Calculated properties

KLiSiAs2 (Fddd) by DFT-r2SCAN → modulus of rigidity 12 GPa, elastic modulus 31 GPa
La3CAs (1 0 3) (Pnma) by DFT-r2SCAN → surface energy σ 0.74 J m-2
Ba2ZnNiO5 (P-6m2) by r2SCAN+U → first-step weight loss due to O2 release 3.3 %
TmZrGe4 (Amm2), (013) surface by DFT-r2SCAN → surface energy σ 1.20 J m-2
Cs2Li2Ge4Ta2O15 (R32) by DFT-r2SCAN → bulk elastic modulus 63 GPa
Ti(CN2)2 (Pbcn) by r2SCAN+rVV10 → formation energy -0.46 eV atom⁻¹
Ta3PtGa2C (Fd-3m) by DFT-r2SCAN → formation energy -0.68 eV atom⁻¹
3R-MoSe2 by r2SCAN+rVV10 → density ρ 6.81 g cm⁻³, energy relative to the most stable decomposition products -235 meV/atom, energy of cohesion 4.56 eV atom⁻¹ [lab value: MoSe2 (P63/mmc): cohesive energy = 4.55 eV per atom (heats of formation); MoSe2 (hexagonal, P63/mmc): density = 6.9 g/cm³ (298 K)]
chalcopyrite CuAlS2 by DFT-HSE06 → net magnetic moment μ 0.00 Bohr magnetons per atom
BaLaBiBeS5 (P212121) by r2SCAN+rVV10 → net magnetic moment μ 0.00 Bohr magnetons per atom
NiHfF7 (P21) by r2SCAN+rVV10 → density ρ 5.72 g cm⁻³, energy relative to the most stable decomposition products 62 meV/atom, energy of cohesion 5.09 eV atom⁻¹
Ba7Ti8O24 (Pm-3m) by r2SCAN+rVV10 → volume 12.8 Å³ per atom
Fe6GaTe2 (Cmcm) by r2SCAN, with faces that a learned potential relaxed and DFT didn't → E_form of a 5 nm particle from MLFF-relaxed slabs not re-relaxed in DFT 0.158 eV atom⁻¹
BaLaCuTe3 (Pnma), neutral Te monovacancy (V_Te), Te-rich limit by DFT-r2SCAN → formation energy 3.58 eV
CuInSiS4 (I-4) by r2SCAN+rVV10 → volume 20.6 Å³ per atom
Rb9Ti2O9 (P-1) by DFT-r2SCAN → volume 22.1 Å³ per atom